Simulation summary

compound	symmetry	case	functional	electron affinity [eV]
K₂SCl₄Br₂	I4/m	(101) surface plane, film thickness 5.7 Å	HSEsol	3.9